Fe2Co3Ni3 in P4mm, -3% biaxial strain in the (001) plane by EAM (force field) => strain energy E_s 10.09 meV/atom, mean in-plane normal stress in the tension-positive convention -5.446 GPa
HfZr₂N₃ in P6̄m2, (0001) in-plane biaxial strain of +1%, no out-of-plane cell relaxation by PET-OMAD-S (machine-learned potential) => strain energy E_s 4.116 meV/atom, mean in-plane normal stress in the tension-positive convention 5.546 GPa
TaVO5 in P21/m, +1.12% shear strain between [010] and [001] by SevenNet-l3i5 (machine-learned potential) => strain energy E_s 0.118 meV/atom, shear stress τ 0.255 GPa
21R-SiC, -0.5% uniaxial strain parallel to [0001] by MEAM (force field) => strain energy E_s 0.380 meV/atom, uniaxial normal stress (compression negative) -2.350 GPa